Simulation summary

formula; symmetry; system; functional; highest power factor over relaxation time (300 K) [×10¹⁰ W/(m K² s)]; highest power factor over relaxation time (600 K) [×10¹⁰ W/(m K² s)]; highest power factor over relaxation time (900 K) [×10¹⁰ W/(m K² s)]
Ba2MgBi2; Ibam, orthorhombic; positive charge carriers (holes); HSE06 + spin-orbit coupling; 5.2; 16; 26